| crystal | symmetry | functional | E_form [eV per atom] |
|---|---|---|---|
| NaNi2O4 | #10 | r2SCAN+U | -1.14 |